First-principles data

When CuGa3O6 in C2/m is calculated with r²SCAN, the energy of formation is -1.6 eV/atom.

When 1T-chromium diselenide is calculated with r²SCAN+rVV10, the energy of formation is -0.7 eV/atom.

When Li2Cu5AsCl in P4/nmm is calculated with r²SCAN, the energy of formation is -0.6 eV/atom.

When EuNb2V2 in P21/c is calculated with r²SCAN, the energy of formation is 0.1 eV/atom.

When La2Er2Mg2InAl in Fmm2 is calculated with r²SCAN, the energy of formation is -0.3 eV/atom.

We ran r²SCAN+rVV10 on HfZrSe2 in Pmmn and found that its energy of formation is -1.2 eV/atom.

We ran r²SCAN on Fe3Rh3Pt2 in R-3m and found that its energy of formation is -0.2 eV/atom.

We ran r²SCAN on Sr2Ta4H13 in F-43m and found that its energy of formation is -0.4 eV/atom.